gas-phase reaction Ta(NtBu)(NEtMe)3 + NH3 → Ta(NtBu)(NH2)(NEtMe)2 + HNEtMe / transition-state theory on ωB97M-V//PBE0-D3(BJ) (remark: not checked against measurements; the barrier from the reactants' complex may be much higher) / decadic logarithm of the rate per molecule (s⁻¹) at T = 200 °C with 100 Pa of the co-reactant: -1.9 / decadic logarithm of the rate per molecule (s⁻¹) at T = 300 °C with 100 Pa of the co-reactant: -1.3 / decadic logarithm of the rate per molecule (s⁻¹) at T = 400 °C with 100 Pa of the co-reactant: -0.8
amorphous indium-gallium oxide (1:5 In:Ga), O atom (bonded to 3 Ga at 1.82 to 2.04 Å), quenched structure 1, no defects / LAK on r²SCAN geometries (remark: such values missed their lab check; a learned potential made the glass) / ¹⁷O C_Q: 5.43 MHz
aqueous cleavage of the Si-O bond of Si(C3H7)(OH)2-OSiH3 (a cluster model of a low-k film or a silane's monolayer) by water (helped by H3PO4), 3 additional explicit water molecules, 1 M etchant, associative mechanism / B3LYP-D4/C-PCM (remark: this method missed its lab check) / ΔG at 25 °C from the lower to the upper of the two points defining the ωB97M-V barrier: 94.6 kJ mol⁻¹
TiN(111), with a full layer of F in the places of the next N, bis(cyclopentadienyl)ruthenium adsorbed, 0.93 nm² cell / transition-state theory on r²SCAN+rVV10 (remark: not checked against measurements) / molecular desorption activation energy from the local Arrhenius slope at 250 °C: 0.38 eV / log₁₀ of the Arrhenius prefactor for desorption of the intact molecule, in s⁻¹, at 250 °C: 16.0 / log10 of the rate coefficient for molecular desorption in s⁻¹ at 150 °C: 11.4 / log10 of the rate coefficient for molecular desorption in s⁻¹ at 250 °C: 12.3 / log10 of the rate coefficient for molecular desorption in s⁻¹ at 350 °C: 12.9
bare Ru(0001), reaction [C2H3O2]* + TiCl4 → Cl* + [C2H3O2]TiCl3* at a full inhibitor layer of acetic acid (bound by AcOH → C2H3O2* + ½ H2; 7.6 per nm²), 1.57 nm² cell / r²SCAN+rVV10 (remark: not checked against measurements) / energy of the transition state with respect to the separated reactants: 1.15 eV
L12 Ir$_{3}$V, (110) surface orientation, [001] transport direction, no grain boundaries, purely diffuse surface scattering / r²SCAN + a Boltzmann size-effect model (remark: not checked against measurements; its bulk resistivity comes from a calculation that missed its lab check) / 295 K resistivity of a square nanowire, 5 nm × 5 nm cross-section: 33.4 μΩ·cm / 295 K resistivity of a square nanowire, 10 nm × 10 nm cross-section: 21.9 μΩ·cm / 295 K resistivity of a square nanowire, 20 nm × 20 nm cross-section: 16.2 μΩ·cm
amorphous SiO$_{2}$ network averaging 1/6 OH group per Si atom (model stoichiometry Si$_{36}$O$_{75}$H$_{6}$), reaction Si-OH + HF → Si-F + H2O of one molecule with one Si-OH bond, at one 1.62 Å bond picked for a low transition state, with the attacked Si bonded to 4 O, and the leaving O to 1 H and 1 Si at an angle of 118° to the bond, at the transition state / r²SCAN+rVV10 (remark: the glass is a bond-switching model; the highest of 2 saddles) / Bader charge on the attacked Si atom: 3.25 e / net atomic charge of the leaving O from Bader analysis: -1.46 e / net atomic charge of the molecule's F from Bader analysis: -0.82 e / Bader charge of the transferred hydrogen: 0.71 e
Ge(100)-(2×1):H with one H per dimer atom, reaction Ge2H6 → GeH2(GeH3)* + H*, A = 1.28 nm² per cell / r²SCAN+rVV10 (remark: not checked against measurements) / reaction energy to the adsorbed products, relative to the separated reactants: -0.44 eV
RuAl (CsCl prototype), Σ3 (112)[1-10] symmetric tilt grain boundary, Cl on Ru site, X_Ru substitutional at the GB, distance to GB plane 1.3 Å, one X atom per 0.87 nm² / r²SCAN (remark: not checked against measurements; the host has moments that may be an artifact) / impurity segregation energy with respect to a substitutional lattice site in bulk RuAl (negative if bound): -0.88 eV
the aqueous cleavage of the Si-O bond of Si(OSiH3)F2-OSiH3 (a cluster model of SiO2) by water (helped by H2PO4⁻), 3 further explicit waters, etchant at 1 mol/L, associative path / r²SCAN-D4/SMD//B3LYP-D4 (remark: this method missed its lab check) / G$_{rel}$ of the reactant complex (RC) at 25 °C, with the infinitely separated reactants set to zero: 23.6 kJ mol⁻¹ / Gibbs energy of activation Δ‡G for TS1 measured from the isolated reactants (formation of the Si-O bond, 25 °C): 41.6 kJ mol⁻¹ / ΔG for forming the first intermediate, an adduct, from the separate reactants at 25 °C: 15.0 kJ mol⁻¹ / G$_{rel}$ of intermediate 2 (adduct, 25 °C, reference: reactants at infinite separation): 11.0 kJ mol⁻¹ / Gibbs free energy change for forming the third intermediate (adduct) from the isolated reactants at 25 °C: 31.5 kJ mol⁻¹ / ΔG‡ of TS4 (Si–O bond scission) measured from the separated reactants at 25 °C: 36.1 kJ mol⁻¹
OSG network (SiCOH) of composition Si$_{22}$C$_{22}$O$_{33}$H$_{66}$ with as many CH3 groups as silicon atoms, reaction Si-CH3 + NH3 → Si-NH2 + CH4 of one molecule with one Si-CH3 bond, cleavage product of one typical scissile bond (1.83 Å), from attack at Si bearing 3 O and 1 C, leaving-group C attached to 3 H and 1 Si at 110°, 111° and 111° to the original bond / r²SCAN+rVV10 (remark: the glass is a bond-switching model; the molecule splits at another bond first) / interatomic distance from the attacked Si center to the N of the reacting molecule: 1.69 Å
WSi2 [I4/mmm], (001) surface, outer planes as cut: Si/Si/W/Si at depths of 0.0/1.3/2.6/3.9 Å, axes: 3.2 × 3.2 × 7.9 Å / RPBE//rev-vdW-DF2 (remark: not checked against measurements) / E$_{surf}$ (at mid-range chemical potentials): 2.6 J/m2
orthorhombic intermetallic CaAuSn [Imm2, #44], r²SCAN geometry, a < b < c setting / r²SCAN / resistivity–mean free path product for transport along a, constant-λ approximation: 32.7 ×10⁻¹⁶ Ω m² / b-axis ρ₀λ figure of merit in the constant-mean-free-path approximation: 17.4 ×10⁻¹⁶ Ω m² / ρ₀λ product along c (constant mean free path approximation): 38.6 ×10⁻¹⁶ Ω m² / ratio λ/⟨σ⟩ of mean free path to direction-averaged conductivity (constant λ): 26.3 ×10⁻¹⁶ Ω m²
amorphous In-Ga-Zn oxide (In:Ga:Zn = 2:1:1), O atom (bonded to 1 Ga and 3 Zn; 3.65 Å from the defect) at interstitial H (charge +1; as a hydroxyl; nearest metals Zn at 2.5 Å, Ga at 2.5 Å, In at 2.6 Å, Ga at 2.7 Å and In at 2.8 Å) / r²SCAN (remark: such values missed their lab check; a learned potential made the glass) / ¹⁷O C_Q: 3.65 MHz / EFG asymmetry parameter η: 0.21
amorphous indium-gallium oxide (1:1 In:Ga), O atom (bonded to 3 Ga; 2.07 Å from the defect) at an O vacancy (charge +2; the missing O was bonded to 1 In and 2 Ga; nearest metals Ga at 1.8 Å, In at 2.3 Å, Ga at 2.7 Å, Ga at 2.8 Å and In at 3.2 Å) / r²SCAN (remark: such values missed their lab check; a learned potential made the glass; includes a lasting rearrangement of the glass) / ¹⁷O C_Q: 5.13 MHz / EFG asymmetry parameter η: 0.69
Y/Ta co-substituted HfO$_{2}$ (monoclinic, P21/c) with cation fractions of 6.25% and 6.25%, respectively, lattice-matched to the polar phase's (001) plane under +2% biaxial strain, own minimum-energy orientation, cation disorder from a single Hf$_{28}$Y$_{2}$Ta$_{2}$O$_{64}$ SQS / r²SCAN+rVV10 / effective number of nearest neighbors of Y: 6.7 / average bond length of Y: 2.244 Å / effective number of nearest neighbors of Hf: 6.7 / average bond length of Hf: 2.124 Å / effective number of nearest neighbors of Ta: 6.5 / average bond length of Ta: 2.040 Å
cyclo[C(CH$_{2}$)CCHCHCH]* → cyclo[C(CH)CCHCHCH]* + H* on Al/Sc-terminated Al$_{3}$Sc(111) / harmonic transition-state theory on r²SCAN+rVV10//rev-vdW-DF2 (remark: the same calculation in rev-vdW-DF2 missed its lab check on barriers) / log10 of the forward rate constant in s⁻¹ at 200 °C: 3.1 / log10 of the forward rate constant in s⁻¹ at 300 °C: 4.9 / log10 of the forward rate constant in s⁻¹ at 400 °C: 6.2 / log10(k$_{rev}$/s⁻¹) at 300 °C, per site at unit coverages: 3.5
SnF$_{4}$ bulk phase [I4/mmm], etch reaction SnF4(s) + 2 PMe3(g) → SnF4(PMe3)2(g) / r²SCAN+rVV10 / net reaction energy per atom removed: -0.63 eV
bare, unpassivated (110) NiAl, O atom (bonded to C, and to Al of the surface) of intact adsorbed acetic acid, adsorbed at an areal density of 1.08/nm² / PBEsol ΔSCF on r²SCAN+rVV10 geometries (remark: not checked against measurements; at best metastable, as a reacted form is lower) / O 1s CLS vs. C-bonded O in gas-phase AcOH (WF of the adsorbate-free surface added): -0.71 eV
a-InGaZnO$_{4}$ with OH coverage of 6.9 nm⁻², C atom (bonded to 3 H and Si; one of 3 alike) of intact adsorbed SiMe3Cl, adsorbed at an areal density of 0.86/nm² / HSE06 ΔSCF on r²SCAN+rVV10 geometries (remark: its lab check passed, but had no case like this; one small patch, and a learned potential made the glass; the surface is metastable, as it has a lower form; partly dissociated, with a bond stretched by over 18%; at best metastable, as a reacted form is lower) / C 1s core-electron binding energy (CEBE) from the adsorbate-free substrate's vacuum level on a scale anchored to one measured line: 288.81 eV
a-SiO$_{2}$ with OH coverage of 4.1 nm⁻², O atom (in C8H11O2Si; bonded to C and Si) of the adsorbed product of the step O-H* + SiPh(OMe)3 → O-SiPh(OMe)2* + MeOH, adsorbed at an areal density of 0.69/nm² / r²SCAN ΔSCF on r²SCAN+rVV10 geometries (remark: not checked against measurements; one small patch, and a learned potential made the glass; the surface is metastable, as it has a lower form; the product may have lower forms) / core-level O 1s binding-energy shift (relative to O bonded to C and Si in gaseous SiPh(OMe)3): 0.33 eV / initial-state part of the O 1s shift (relative to O bonded to C and Si in gaseous SiPh(OMe)3): 0.87 eV / final-state (screening) part of the O 1s shift (relative to O bonded to C and Si in gaseous SiPh(OMe)3): -0.54 eV
one K atom on free-standing monolayer 1T-PtS2 with one S vacancy in the upper face, at the transition state for passing through / r²SCAN+rVV10 / deformation energy of the sheet: 4.80 eV
the gas-phase reaction AlH2(CH3) → Al(CH3) + H2 / rev-vdW-DF2//PBE0-D3(BJ) (remark: the same calculation in ωB97M-V missed its lab check) / Δ$_{r}$H(298 K): 103.3 kJ mol⁻¹
hexagonal zirconium tin selenide Zr$_{5}$Sn$_{3}$Se [P6$_{3}$/mcm, #193], r²SCAN geometry / r²SCAN + Boltzmann transport with a constant relaxation time (remark: this method missed its lab check on Hall coefficients for a constant mean free path; the mean Hall coefficient's sign depends on the scattering that is assumed; so anisotropic that a polycrystal's value can lie far from the mean) / ordinary Hall effect (OHE) coefficient in a weak a-axis magnetic field at 295 K (negative for electrons): 11.3 ×10⁻¹⁰ m³/C / 295 K low-field ordinary Hall coefficient (B along c, electrons negative, holes positive): -5.18 ×10⁻¹⁰ m³/C / ordinary R$_{H}$ at 295 K (low-field limit, directional average, negative if electron-like): 5.79 ×10⁻¹⁰ m³/C